Computed values

crystal; case; functional; remark; reorganization energy in charge state 0, from the optimized geometry of charge state -1 [eV]; mean number of phonons emitted (Huang–Rhys factor) on relaxing in charge state 0 from the charge -1 geometry; effective mode energy in charge state 0, one-dimensional 0/-1 configuration coordinate [meV]; reorganization energy in charge state -1, from the optimized geometry of charge state 0 [eV]; mean number of phonons emitted (Huang–Rhys factor) on relaxing in charge state -1 from the charge 0 geometry; effective mode energy in charge state -1, one-dimensional 0/-1 configuration coordinate [meV]
β-N4Si3; Cd_Si, net spin moment: 2 μB for charge 0, 1 μB for charge -1; HISS; "the spin is unsure; such values missed their lab check"; 0.79; 14; 48; 0.92; 15; 53